compound  space group  system  experimental value  method  remark  result
PuBr3  Cmcm  sheet, 2 layers  -  rVV10+SOC  -  magnetic moment 1.2 μB/atom
BeCdHg$_2$Te$_4$  I$\bar{4}$  -  -  MACE-MPA-0 (machine-learned potential)  -  E$_f$ -0.3 eV/atom
AuAg5Zn6  C2/m  -  -  SG4  -  D(E) averaged from about 0.4 eV below to about 0.4 eV above E$_F$ 0.243 states/eV per atom
NbPt12Al3  P4/mmm  Si substituting for Al (site 2 of 2), 1 in 6  -  GGA-PBEsol  -  D(E) averaged from about 0.4 eV below to about 0.4 eV above E$_F$ 0.450 states/eV per atom
Mg3SSe2  Cc  (010) surface, 12.4 Å film  -  GGA-PBEsol  -  ionization potential (IP) 6.2 eV
AgAu$_4$Ge$_3$La$_2$  P$\bar{4}$m2  neutral germanium vacancy (5-fold site), 30-atom host supercell  -  r²SCAN+rVV10+SOC  -  D(E) averaged from about 0.4 eV below to about 0.4 eV above E$_F$ 0.428 states/eV per atom
LiNbO3-type ZnTiO3  R3c  Sn substituting for Ti, 1 in 8  undoped ZnTiO3 (R-3): band gap = 3.1 eV  HSE  -  calculated largest E$_g$ near the Fermi energy 4.631 eV; calculated energy separation between the highest filled and lowest empty states 4.631 eV
NbO$_5$V  Pmn2$_1$  -  -  HSE  -  calculated largest E$_g$ near the Fermi energy 3.482 eV; calculated energy separation between the highest filled and lowest empty states 3.482 eV
(110) BiHfZr surface  I4mm  film thickness 13.2 Å  -  r²SCAN  -  work function φ 3.8 eV
(11$\bar{2}$0) F$_6$RaRh surface  R$\bar{3}$m  film thickness 11.4 Å  -  HSE  -  ionization potential (IP) 8.7 eV
AgBiNi$_3$Pd$_3$  Amm2  -  -  r²SCAN  -  mass density 11.45 g/cm³; average nearest-neighbour interatomic distance 2.671 Å; a 3.919 Å; b lattice parameter 7.870 Å; lattice parameter c 7.637 Å; mean interatomic distance between palladium and its 12 nearest neighbouring atoms 2.759 Å
(100) BNaO$_4$Ti surface  I$\bar{4}$  film thickness 4.9 Å  -  r²SCAN  -  surface energy 0.6 J/m^2
(010) CrMo surface  Cmmm  film thickness 8.5 Å  -  DFT-LDA  -  D(E) averaged from about 0.2 eV below to about 0.2 eV above E$_F$ 1.081 states/eV per atom
(11$\bar{2}$0) C$_2$InNb$_4$Se surface  P$\bar{6}$m2  film thickness 8.1 Å  -  GGA-PBEsol  -  calculated energy band gap 0.0 eV
HfZr2SiC4  P3m1  -  -  LAK  doubtful: it includes the strain energy of another functional's geometry  E$_f$ -0.2 eV/atom
(001) LaRhSi surface  P2$_1$3  film thickness 6.3 Å  -  MACE-MPA-0 (machine-learned potential)  -  surface energy 1.2 J/m^2
(10$\bar{1}$0) GaSc$_3$ surface  P6$_3$/mmc  film thickness 10.7 Å  -  vdW-DF  -  work function φ 2.6 eV
(110) AgCuHf$_2$ surface  P4mm  film thickness 11.7 Å  -  r²SCAN  -  surface energy 1.8 J/m^2
CrGaSe$_3$  Cmc2$_1$  2D sheet, 1-layer-thick film  -  r²SCAN+rVV10  -  magnetic moment 0.6 μB/atom
(010) Ge$_3$O$_4$ surface  Pbam  film thickness 8.4 Å  -  r²SCAN  -  ionization potential (IP) 6.1 eV
B$_2$C$_2$FeMn$_3$  Pm  -  -  r²SCAN  doubtful: two programs disagree under PBEsol  ΔE$_{mix}$ vs. Pm Mn$_3$FeB$_4$ and Pm Mn$_3$FeC$_4$ 47.60 meV/atom
ordered In$_{0.8}$Al$_{0.2}$P$_{0.8}$As$_{0.2}$  Imm2  cadmium atom occupying an indium lattice site (site 3 of 4), on 1 of 12 sublattice sites  -  r²SCAN  -  a 4.103 Å; b lattice parameter 4.146 Å; lattice parameter c 29.50 Å; mean dopant-site bond length (CN = 4) 2.557 Å; per-atom volume change ΔV/V$_0$ -0.120 %
Cd$_3$S$_4$Sn  P4/mmm  -  -  r²SCAN  -  a 3.929 Å; lattice parameter c 11.03 Å
Nb$_4$Ru$_5$Zn  P4/mmm  neutral zinc vacancy, 40-atom host supercell  -  r²SCAN+D3(BJ)-ATM  -  D(E) averaged from about 0.4 eV below to about 0.4 eV above E$_F$ 0.908 states/eV per atom
AlAuNiZr  P$\bar{3}$m1  -  -  N12  -  D(E) averaged from about 0.2 eV below to about 0.2 eV above E$_F$ 0.545 states/eV per atom
OSi$_3$Ti$_5$  P6$_3$/mcm  -  -  r²SCAN  -  D(E) averaged from about 0.4 eV below to about 0.4 eV above E$_F$ 0.503 states/eV per atom
(11$\bar{2}$0) KSbZn surface  P$\bar{6}$m2  film thickness 11.2 Å  -  r²SCAN  -  conduction band minimum below the vacuum level 2.8 eV
Ni$_5$Ta  Cmmm  -  -  r²SCAN  -  D(E) averaged from about 0.2 eV below to about 0.2 eV above E$_F$ 0.795 states/eV per atom
(110) Al$_4$RhRu$_3$ surface  P4/mmm  film thickness 4.2 Å  -  HSE  -  calculated energy band gap 0.0 eV
Pb$_2$Ru  P4$_2$/mnm  -  -  r²SCAN  -  calculated energy band gap 0.0 eV
(100) CaCuRuSi$_2$ surface  I$\bar{4}$m2  film thickness 8.0 Å  -  GGA-PBEsol  -  D(E) averaged from about 0.2 eV below to about 0.2 eV above E$_F$ 0.629 states/eV per atom
(11$\bar{2}$0) InNbS$_2$ surface  P$\bar{6}$m2  film thickness 9.8 Å  -  optB86b-vdW  -  work function φ 4.4 eV